{"formula": "gaseous CH3Br⁺", "case": "doublet, cation of: bromomethane", "xc": "ωB97X-D3(BJ)", "largest ∠H–C–H [deg]": 116}
{"formula": "bare Si(001) slab with the (2×1) reconstruction", "case": "band of the bend of SiH bonded to three Si (2 modes per cell) at the reacting site after the step SiHCl3(g) → SiCl3* + H* (at the two atoms of one dimer (bare Si and bare Si)), 2.4 nm² supercell", "xc": "r2SCAN+rVV10", "remark": "not checked against measurements; this method's intensities are noisy on Si and Ge, and weak ones by twofold or more; the product may have lower forms", "IIR per cell (E ⊥ surface) [km/mol]": 0.7}
{"formula": "amorphous InGaZnO4", "case": "O atom (bonded to 1 In, 1 Ga and 1 Zn at 1.89 to 2.02 Å), quenched sample no. 7, free of defects", "xc": "HSE06 on r2SCAN geometries", "remark": "such values missed their lab check; a learned potential made the glass", "oxygen-17 quadrupolar coupling C_Q [MHz]": 5.13}
{"formula": "wurtzite Al0.75Sc0.25N doped with 8.33% B on the cation sites", "case": "(0001)-oriented film at +1% epitaxial strain, biaxial, one Al32Sc12B4N48 special quasirandom structure, uniform switching through the hexagonal layered (h-BN-type) phase", "xc": "DFT (LDA)", "remark": "the same calculation in r2SCAN+rVV10 missed its lab check; real films switch at far lower fields", "intrinsic coercive field for forward switching, from the steepest slope of the energy path [MV/cm]": 15.2, "intrinsic switching field from the maximum slope of the energy path, backward [MV/cm]": 16.8}
{"formula": "aqueous-phase scission of the germanium–silicon bond in GeH(OH)2-SiH3 (a molecular model for SiGe) by HF", "case": "3 additional explicit water molecules, 1 M etchant, associative mechanism", "xc": "DLPNO-CCSD(T)/CBS//B3LYP-D4 plus ωB97M-V/SMD solvation", "remark": "this method missed its lab check; ωB97M-V's barriers for Ge and SiGe are far above those from measured etch rates", "effective activation Gibbs energy at 25 °C (maximum rise above the lowest preceding minimum, reactants included) [kJ mol⁻¹]": 173.2, "log₁₀(k_TST/s⁻¹) per bond (25 °C, [etchant] = 1 M)": -17.5}
{"formula": "chlorinated monoclinic HfO2(-111), with 2.3 terminal Cl and 6.9 bridging Cl per nm²", "case": "recoil ejection of Cl from the surface, T = 0 K, cell area A = 1.31 nm², E_recoil = 6.276 eV, outward and ⊥ surface, Cl bound to 2 substrate Hf atoms, height −0.69 Å relative to the topmost atom, single trajectory", "xc": "r2SCAN molecular dynamics", "restoring force on Cl at 98.29 fs [eV/Å]": 0.34}
{"formula": "Ge-H oxidation of GeF3-H by CH3COOOH(aq)", "case": "1 M etchant, +3 explicit H2O, multi-step oxidation", "xc": "ωB97M-V/SMD//B3LYP-D4", "remark": "this method missed its lab check; probably too high, as this functional overestimates saddles with a long O-O bond; ωB97M-V's barriers for Ge and SiGe are far above those from measured etch rates", "ΔE‡_elec(gas) contribution to ΔG‡ (25 °C) [kJ mol⁻¹]": 91.7, "ΔΔG‡_solv (continuum model, 25 °C) [kJ mol⁻¹]": -38.9, "ZPE contribution to ΔG‡ at 25 °C [kJ mol⁻¹]": 0.0, "thermal enthalpy term ΔH‡_therm of the Gibbs energy of activation at 25 °C [kJ mol⁻¹]": -2.9, "entropic component of the activation free energy (−TΔS, 25 °C) [kJ mol⁻¹]": 58.3}
{"formula": "CoSi2", "sg": "No. 225", "case": "isolated 0.92 nm thick (111) slab, 9-atomic-layer slab, both surfaces Si-terminated, unrelaxed spacing of 0.77 Å to the subsurface Co layer, T = 300 K, transport along [1-21]", "xc": "RPBE on rescaled r2SCAN geometries", "remark": "not checked against measurements", "ballistic conductance per unit width G/W [G₀/nm]": 11.5, "Sharvin conductance per unit area [×10¹⁵ S/m²]": 0.959, "ballistic conductance per unit area relative to bulk": 1.20, "electrical conductivity normalized to the bulk value for the same constant relaxation time": 0.747}
{"formula": "1T-TiS2 monolayer, free-standing, with adjacent upper-face and lower-face S vacancies at minimum separation and one K atom", "xc": "HSE06+rVV10 on r2SCAN+rVV10 geometries", "remark": "the same calculation in r2SCAN+rVV10 missed its lab check; the empty opening is metastable", "energy at the top of the pass-through barrier, relative to the atom far from the sheet [eV]": -0.82, "energy at the through-sheet saddle point with respect to an adatom on the defect-free sheet [eV]": 2.35}
{"formula": "pseudomorphic Ni/Cu(100)", "xc": "RPBE", "remark": "the same calculation in r2SCAN+rVV10 missed its lab check on wetting", "energy cost per film atom of growing monolayer 1 from strain-free bulk metal (negative when wetting is favoured) [eV]": 0.42, "incremental formation energy per atom of layer 2 vs. unstrained bulk metal [eV]": -0.08, "incremental formation energy per atom of layer 3 vs. unstrained bulk metal [eV]": 0.01, "excess surface energy of the monolayer-covered substrate over the bare substrate, bulk-metal reference [J m-2]": 1.00, "−E_ads per atom for the first monolayer, relative to free atoms (positive = bound) [eV]": 3.71, "burial energy per atom of the first monolayer, below the substrate's top layer [eV]": -0.34}
{"formula": "wurtzite ZnO", "sg": "No. 186", "case": "Sb on the Zn site (Sb_Zn), lowest-energy structure taken separately for each charge", "xc": "DD-r2SCAN", "remark": "not checked against measurements", "E(+3/+1) - E_VBM [eV]": 1.99, "d(ET − EV)/dp, +3/+1 level [meV/GPa]": -25, "d[EC − ε(+3/+1)]/dP [meV/GPa]": 40}
{"formula": "W_i in amorphous W39Si23N38", "case": "optimized from starting points in the largest free-volume pockets, avg. over sites", "xc": "PBEsol on r2SCAN geometries", "remark": "not checked against measurements; a learned potential made the glass; the glass settled further at some sites", "insertion energy relative to bulk W [eV]": 0.10}
{"formula": "model Ru native oxide: disordered RuO2 overlayer on Ru(0001), 3.8 OH per nm²", "case": "aniline adsorbed, in-plane cell area 1.57 nm², pressure of the gas 10 Pa", "xc": "transition-state theory on rev-vdW-DF2//r2SCAN+rVV10", "remark": "not checked against measurements; its electronic state is in doubt; one patch of a glass that a learned potential made", "log10 of the equilibrium site occupancy (fraction of sites) by the intact molecule at 250 °C, neglecting reactions": -0.7}
{"formula": "YAG (Al5Y3O12)", "case": "Si on the Al site (Si_Al), at the 24d position, 4 × O at ⟨d⟩ = 1.77 Å, all Δμ = 0 relative to the elements", "xc": "rev-vdW-DF2 with HSE06 band edges", "remark": "not checked against measurements", "formation energy with the Fermi level at midgap [eV]": 0.01, "stable charge state q at midgap EF [e]": 1}
{"formula": "a-SiO2 with an OH site density of 4.1 sites/nm²", "case": "reaction O-H* + ZrCl4 → O-ZrCl3* + HCl, in-plane cell area 1.45 nm², pressure of the gas 10 Pa", "xc": "transition-state theory on ωB97M-V//r2SCAN+rVV10", "remark": "r2SCAN+rVV10 missed its lab check on sticking probabilities; one patch of a glass that a learned potential made; the slab has a lower form", "log10(r_net / s⁻¹) per site at 150 °C, competing reactions neglected": 4.2, "log10(r_net / s⁻¹) per site at 250 °C, competing reactions neglected": 4.2, "log10(r_net / s⁻¹) per site at 350 °C, competing reactions neglected": 4.1, "log10(r_net / s⁻¹) per site at 450 °C, competing reactions neglected": 3.9}
{"formula": "Y:Hf0.5Zr0.5O2 in the antipolar Pbca phase, 6.25 cation% Y, with compensating V_O on 1.56% of O sites", "case": "εxx = εyy = -2% referred to the polar phase's (111) plane, this phase's own lowest-energy orientation, one SQS realization, Hf15Zr15Y2O63", "xc": "r2SCAN+rVV10", "average effective coordination number of O": 3.4, "average bond length of O [Å]": 2.128}
{"formula": "transition state of the gas-phase ligand exchange MoO2Br2 + SiH3N(CH3)2 → MoO2(N(CH3)2)Br + SiH3Br", "case": "reaction path with spin multiplicity 1", "xc": "ωB97X-D3(BJ)", "length of the breaking Mo–Br bond [Å]": 2.88, "Mayer bond order of the scissile molybdenum–bromine bond": 0.40, "length of the breaking Si–N bond [Å]": 2.32, "Mayer bond order of the scissile silicon–nitrogen bond": 0.29, "forming Mo–N bond length [Å]": 2.02, "forming-bond Mo-N Mayer BO": 0.75}
{"formula": "monoclinic ZrO2", "sg": "P21/c", "case": "C on O's site next to a vacancy of O, charge +1, spin 1/2, on the O site with 4 Zr at a mean 2.21 Å and the O site with 3 Zr at a mean 2.09 Å, about C1 symmetry", "xc": "hybrid DFT (HSE06)", "remark": "this charge is never the stable one", "sum of C atomic spin populations [electrons]": 0.69, "sum of O atomic spin populations [electrons]": 0.19, "sum of Zr atomic spin populations [electrons]": 0.12}
{"formula": "CNH2* dissociation into NH2* and C* on Cu(111)", "xc": "harmonic transition-state theory on RPBE//rev-vdW-DF2", "log10 of the forward rate constant in s⁻¹ at 200 °C": -14.2, "log10 of the forward rate constant in s⁻¹ at 300 °C": -9.5, "log10 of the forward rate constant in s⁻¹ at 400 °C": -6.2, "log10 of the reverse rate constant in s⁻¹ at 300 °C, per site at unit coverages": 6.4}
{"formula": "clean anatase-TiO2(101) slab", "case": "Si atom (in C3H9Si; bonded to 3 C, and to O of the surface) of the adsorbed product of the step SiMe3(NMe2) → SiMe3* + NMe2*, θ = 0.86 nm⁻²", "xc": "r2SCAN ΔSCF on r2SCAN+rVV10 geometries", "remark": "its lab check passed, but had no case like this; the product may have lower forms", "Si 2p3/2 core-electron binding energy (CEBE) from the adsorbate-free substrate's vacuum level on a scale anchored to one measured line [eV]": 106.31}
{"formula": "gas-phase dissociative electron attachment e⁻ + thiophene → C4H3S (SMILES [c]1ccsc1) + H⁻", "xc": "PBE0-D3(BJ)//ωB97X-D3(BJ)", "remark": "not checked against measurements", "thermodynamic threshold energy at 0 K [eV]": 4.21}
{"formula": "the gas-phase dissociative ionization e⁻ + Zr(tBu)Cl3 → ZrCl3 + tBu⁺ + 2 e⁻", "xc": "r2SCAN-D4//ωB97X-D3(BJ)", "remark": "not checked against measurements", "thermodynamic threshold energy at 0 K [eV]": 9.21}
{"formula": "amorphous MoO3 with 4.1 OH per nm² (a model of molybdenum's native oxide)", "case": "reaction [C4H9S]* + MoCl5 → Cl* + [C4H9S]MoCl4 at a full inhibitor layer of butanethiol (bound by BuSH + OH* → C4H9S* + H2O; 4.1 per nm²), less one molecule per cell,, 1.46 nm² cell", "xc": "r2SCAN+rVV10", "remark": "not checked against measurements; one patch of a glass that a learned potential made", "transition-state energy relative to the separated reactants [eV]": -0.21, "activation energy Ea referenced to the adsorbed state [eV]": 0.66}
{"formula": "Mo at the symmetric [1-100] tilt grain boundary with (11-23) boundary plane in hcp Ru", "case": "solute concentration at the boundary of 1 atom/0.83 nm²", "xc": "DFT (r2SCAN)", "remark": "only its sign was checked against measurements; the host has moments that may be an artifact", "Rice-Wang change in work of separation per solute atom, solute left in its as-cleaved position (negative if embrittling) [eV]": 0.25, "solute-induced change in work of separation, without solute migration to a more stable surface site [J m-2]": 0.05}